r²SCAN predicts that YPdAs (Pnma) has a single-crystal elastic constant C11 of 164 GPa, a single-crystal elastic constant C12 of 77.4 GPa, a single-crystal elastic constant C13 of 66.4 GPa, a single-crystal elastic constant C22 of 192 GPa, a single-crystal elastic constant C23 of 98.8 GPa and a single-crystal elastic constant C33 of 201 GPa.
r²SCAN predicts that monoclinic CaIrO6V (C2/c) has a single-crystal elastic constant C44 of 41.2 GPa, a single-crystal elastic constant C55 of 53.4 GPa, a single-crystal elastic constant C66 of 68.8 GPa, a single-crystal elastic constant C15 of -25.9 GPa, a single-crystal elastic constant C25 of 8.2 GPa and a single-crystal elastic constant C35 of 6.3 GPa.